Sb₂SeTe₂, atomically thin sheet, -3% biaxial strain in its plane by r2SCAN meta-GGA (remark: doubtful) → ionization potential 5.2 eV
GeSe, atomically thin sheet, -3% biaxial strain in its plane by HSE06 hybrid DFT → ionization potential 4.2 eV
PbSn₃S₂Se₂, atomically thin sheet, +4.5% biaxial strain in its plane by GGA-PBEsol (remark: doubtful) → ionization potential 4.7 eV
Sb4S3SeTe2, sheet, +1% uniaxial strain along a shortest lattice vector by PW91 (remark: doubtful) → ionization potential 5.2 eV
SnGeSe₂, atomically thin sheet, +2% uniaxial strain along a shortest lattice vector, other dimensions held by DFT-LDA (remark: doubtful: the k-points may have missed a band edge, or a crossing of bands) → ionization potential 4.9 eV
PbSb₂Te₄, atomically thin sheet by HSE03 → ionization potential 5.3 eV
NiRuCl₆, atomically thin sheet by RPBE → ionization potential 6.2 eV
SnAsSe, atomically thin sheet, on the lattice of GeAsSe by HSE06@PBE → ionization potential 5.5 eV